{"formula": "first transition state in the aqueous cleavage of the Si-Si bond of Si(OH)2F-SiH3 (a cluster model of silicon) by HF", "case": "3 further explicit waters, etchant at 1 mol/L, associative path; at this point: Si-F forms and 2 H transfers", "xc": "ωB97M-V/SMD//B3LYP-D4", "Wiberg bond index (WBI) for the Si-Si bond to the departing group": 0.90, "IAO atomic charge at the Si centre [e]": 1.59, "IAO charge q(Si) of the leaving atom [e]": 0.30, "Wiberg bond index of the forming Si–F bond": 0.17}
{"formula": "cubic Ir₂P", "sg": "Fm3̄m, no. 225", "case": "cell and coordinates from the r²SCAN meta-GGA", "xc": "LAK + Boltzmann transport with a constant relaxation time", "remark": "the same calculation in r2SCAN missed its lab check on Hall coefficients for a constant mean free path; the lattice has imaginary phonons at 295 K in one or more functionals", "295 K ordinary Hall coeff. (low field, − for electrons, + for holes) [×10⁻¹⁰ m³/C]": 1.52}
{"formula": "a-Al₂O₃ (7.2 OH/nm²)", "case": "reaction AlMe3 → AlMe2* + Me* (AlMe3 = trimethylaluminium) at a full inhibitor layer of acetic acid (bound by AcOH + OH* → C2H3O2* + H2O; 5.4 per nm²), less one molecule per cell,, surface cell area 1.11 nm², p = 10 Pa", "xc": "transition-state theory on HSE06-D3(BJ)//r2SCAN+rVV10", "remark": "not checked against measurements; from a constrained structure, not a true saddle; one patch of a glass that a learned potential made; the reference layer relaxed to a lower form; the slab has a lower form; with estimated vibrations", "decadic logarithm of the rate coefficient in s⁻¹ for reaction out of the adsorbed state at 250 °C": -10.8}
{"formula": "cubic Nb", "sg": "Im3̄m, no. 229", "case": "suspended 0.63 nm diameter [110]-oriented nanowire, 8 atoms/cell", "xc": "RPBE on rescaled r2SCAN geometries", "g(EF), electronic density of states per atom at the Fermi level [states/(eV atom)]": 0.803}
{"formula": "gas-phase dissociative ionization e⁻ + InMe2(CH2tBu) → InMe(CH2tBu)⁺ + CH3 + 2 e⁻", "xc": "B2GP-PLYP-D3(BJ)//ωB97X-D3(BJ)", "remark": "not checked against measurements", "thermochemical threshold at 0 K [eV]": 8.11}
{"formula": "Ni(acac)2 adsorbed on Al/Ni-terminated NiAl(110) precovered with 1.8 acac per nm²", "case": "1.64 nm² cell, acac: acetylacetonate", "xc": "RPBE//rev-vdW-DF2", "remark": "the same calculation in rev-vdW-DF2 missed its lab check on clean surfaces", "adsorption energy, with more negative values meaning stronger binding [eV]": 0.91, "change in adsorbate binding energy from the clean surface (positive = weakened, negative = strengthened) [eV]": 0.84}
{"formula": "cubic AlOs", "sg": "Pm3̄m, no. 221", "case": "boron hopping between interstitial positions, B₂H₆/H₂ atmosphere at 1 bar per gas, treated as a dilute solid solution with no compound precipitation", "xc": "r2SCAN + harmonic transition-state theory", "remark": "not checked against measurements", "base-10 logarithm of the permeability in atoms per meter per second at 100 °C": -9.1, "base-10 logarithm of the permeability in atoms per meter per second at 400 °C": 7.7}
{"formula": "amorphous Si3N4 with 4.3 NH2 and 4.3 NH per nm²", "case": "reaction N-H* + Ru(tmm)(CO)3 → N-Ru(CO)3(tmm·H)* (Ru(tmm)(CO)3 = tricarbonyl(trimethylenemethane)ruthenium) at a full inhibitor layer of 1,2,4-triazole (bound by triazole + NH2* → C2H2N3* + NH3; 3.4 per nm²), less one molecule per cell,, 1.16 nm² cell, gas at 10 Pa", "xc": "transition-state theory on HSE06-D3(BJ)//r2SCAN+rVV10", "remark": "not checked against measurements; its edge-sharing tetrahedra may be unusually reactive; one patch of a glass that a learned potential made; the product can fall back, so it assumes a further step that takes 1 s; the slab has a lower form; with estimated vibrations", "log10 of the site-normalized net reaction rate in s⁻¹ at 150 °C, with competing channels neglected": -17.8, "log10 of the site-normalized net reaction rate in s⁻¹ at 250 °C, with competing channels neglected": -17.0, "log10 of the site-normalized net reaction rate in s⁻¹ at 350 °C, with competing channels neglected": -16.4}